Li-Zr codoped zincblende GaN with 2.08% and 4.17% of the cations replaced, respectively, cell and ions relaxed to zero stress, single Ga<sub>45</sub>Zr<sub>2</sub>LiN<sub>48</sub> SQS cell
functional: r2SCAN+rVV10
remark: the same calculation in HSE06 missed its lab check
calculated band gap (counting any defect levels): 1.8 eV

(0001)-oriented β-Si<sub>3</sub>N<sub>4</sub> with 6.0 NH<sub>2</sub> and 6.0 NH surface species per nm², band of the antisymmetric C-H stretch of CH3 bonded to Si (4 modes per cell) at the reacting site after the step N-H* + SiMe3(NMe2) → N-SiMe2(NMe2)* + CH4, 1.5 nm² supercell
functional: r2SCAN+rVV10
remark: such values missed their lab check in r2SCAN+rVV10; the product may have lower forms
harmonic wavenumber of the band's lowest mode: 3078 cm-1
harmonic wavenumber of the band's highest mode: 3094 cm-1

the reaction Si2H6* + F* → SiH3SiH2* + HF* on Si-terminated MnP-type RhSi(011) (axes b < a < c)
functional: harmonic transition-state theory on r2SCAN+rVV10//rev-vdW-DF2
remark: the same calculation in rev-vdW-DF2 missed its lab check on barriers; the barrier may be far too high, as the path may not begin at the reactant's lowest pose; probably too high; only an estimate, as no saddle converged
log10 of the forward rate constant in s⁻¹ (200 °C, per site at unit coverages): 2.0
log10 of the forward rate constant in s⁻¹ (300 °C, per site at unit coverages): 4.4
log10 of the forward rate constant in s⁻¹ (400 °C, per site at unit coverages): 6.1

Cl substituting for Sc at the Σ3 (112)[1-10] symmetric tilt grain boundary in L12 Al3Sc, one solute atom per 1.64 nm²
functional: r2SCAN
remark: not checked against measurements
segregation energy from a substitutional site in bulk Al3Sc (negative if bound) (most stable site): -2.00 eV

4H-SiC [P63mc], F on C's site, 4H polytype, hexagonal (h) C site, neutral, 1 unpaired electron, F relaxed off the site, 1e20 defects/cm³
functional: r2SCAN + T-matrix and Boltzmann transport
remark: this method missed its lab check; leaves out scattering by the defect's spin or reorientation; rough, as a distortion around the defect is nearly unstable
mean phonon-defect scattering rate (2 THz): 0.98 ns⁻¹
mean phonon-defect scattering rate (3 THz): 11 ns⁻¹
mean phonon-defect scattering rate (4 THz): 220 ns⁻¹
mean phonon-defect scattering rate (6 THz): 140 ns⁻¹
mean phonon-defect scattering rate (8 THz): 150 ns⁻¹
mean phonon-defect scattering rate (12 THz): 110 ns⁻¹

gas-phase dissociative electron attachment e⁻ + ZnCl(OEt) → ZnCl + OEt⁻
functional: CCSD(T)//ωB97X-D3(BJ)
remark: not checked against measurements
thermochemical threshold energy at 0 K: 2.08 eV

polar Pca2₁ ZrO<sub>2</sub> with cation-site Nb and anion-site N fractions of 3.12% and 1.56% respectively, cell and ions relaxed to zero stress, single Zr<sub>31</sub>NbO<sub>63</sub>N SQS cell
functional: r2SCAN+rVV10
mean Bader charge of Nb: 2.78 e
mean Bader charge of Zr: 2.69 e
mean Bader charge of O: -1.34 e
mean Bader charge of N: -1.57 e

IGZO [P2/m], oxygen-tin pair (O<sub>i</sub>–Sn<sub>Ga</sub>), row-wise ordering of Ga and Zn, pseudo-C1 defect with charge q = 0 and electron spin S = 1/2
functional: PBEsol on HSE06 geometries
remark: this charge is never the stable one
net spin on all the Ga atoms: 0.00 electrons
net spin on all the In atoms: 0.00 electrons
net spin on all the O atoms: 0.98 electrons
net spin on all the Sn atoms: 0.00 electrons
net spin on all the Zn atoms: 0.01 electrons

single gold atom on the (0001) face of cobalt
functional: r2SCAN+rVV10
remark: this method missed its lab check on barriers
hopping diffusion barrier in the easiest direction: 0.093 eV

CCHO* → CCO* + H* on Ru(10-15)
functional: RPBE//rev-vdW-DF2
activation barrier from the adsorbed reactant: 0.73 eV

TaSi<sub>2</sub>(10-12) slab with one As atom substituted at the Ta site 1.2 Å below its Si-terminated surface
functional: r2SCAN+rVV10 on rescaled rev-vdW-DF2 geometries
remark: the same calculation in rev-vdW-DF2 missed its lab check on pure metals; metastable, as the impurity lies lower away from the site; reference state: metastable, as a structure with a displaced host atom lies lower
segregation energy (from the like site 4.2 Å deep, negative if this site is favored): -1.80 eV

calcium- and silicon-codoped wurtzite AlN, with 8.33% and 8.33% of cation sites occupied, respectively, (0001) epitaxial film, -2% biaxial strain, alloy modeled by one Al<sub>40</sub>Ca<sub>4</sub>Si<sub>4</sub>N<sub>48</sub> SQS
functional: PBEsol
remark: not checked against measurements
lattice constant a: 3.086 Å
lattice constant c: 5.109 Å

thermal ALD of RuAl on Al-terminated RuAl(100) from RuF5, then Al(CH3)3, doses: 10 Pa for 2 s then 100 Pa for 10 s, with 5 s purges
functional: a mean-field microkinetic model on RPBE//rev-vdW-DF2 (worse than guessing on published processes)
remark: this model missed its lab check; saturation is unsure, as dense layers rebuild the surface; no growth of RuAl, with solid C favoured; that may be false, as this functional puts deposition too far uphill; the co-reactant alone keeps depositing its own metal
net Al growth per cycle (400 °C): 0.00 atoms/nm²
net Ru growth per cycle (400 °C): 0.00 atoms/nm²

bcc Mo(110) / fluorite PtAl2(110) junction, written bottom/top, 14:4 surface unit cells matched, mismatch strain up to 2.5%, each crystal twisted by 14° from the previous one (close-packed rows)
functional: r2SCAN + Landauer transport
remark: this method missed its lab check on sharp joins of pure metals; an idealized interface
specific resistance: 1.62 fΩ m²
mean electron reflection probability (incident from the lower Mo): 67.0 %
mean electron reflection probability (incident from the upper PtAl2): 57.5 %
Landauer conductance per area: 0.3835 ×10¹⁵ S/m²

C [Fd-3m], in hydrostatic tension
functional: RPBE
remark: not checked against measurements
ideal hydrostatic tensile strength (first peak of the true stress): 76.7 GPa
engineering mean linear strain at the peak stress: 16 %

first-order saddle point on the gas-phase protolysis pathway from GeH<sub>4</sub> + HCl to GeH<sub>3</sub>Cl + H<sub>2</sub>, on the singlet potential energy surface
functional: ωB97X-D3(BJ)
magnitude of the imaginary frequency: 986 cm-1
Ge-H distance (additional bond between the two reactants): 1.93 Å
Ge-H Mayer bond order (additional bond between the two reactants): 0.20
total Hirshfeld charge on the first reactant's atoms: 0.28 e